Computed values

Hg5S4Se (R3m) was studied in vdW-DF-cx, where its volume equals 26 Å³/atom.